Simulation summary

| Compound | Space group | System | Functional | Calculated widest DOS gap near the Fermi level EF [eV] | Calculated HOMO-LUMO gap [eV] | observed |
|---|---|---|---|---|---|---|
| AlP | I-4m2 | (001) biaxial strain, ε∥ = -0.8% | B3LYP | 2.947 | 2.947 | unstrained AlP (zincblende, F-43m): band gap 2.45 eV (298 K, indirect) |
| Ca2AsCl | P3m1 | neutral Cl-site vacancy, 36-site supercell | HSE06@PBE | 0.814 | 0.680 | - |